Calculated properties

We ran r2SCAN ΔSCF on r2SCAN+rVV10 geometries on a surface Hf atom (bonded to 6 O, and to N of the adsorbate; 1.0 Å below the adsorbate-free surface's top heavy atom; one of 2 alike) beside intact adsorbed SiH(NMe2)3 on clean monoclinic HfO2(-111) surface (at a coverage of 0.76/nm²) (remark: its lab check passed, but had no case like this; less sure for a transition metal in a compound) and found that its Hf 4f7/2 binding energy shift relative to the substrate peak is 0.04 eV, its Hf 4f7/2 initial-state shift vs. the substrate line is 0.01 eV and its relaxation contribution to the Hf 4f7/2 chemical shift with respect to the substrate peak is 0.03 eV.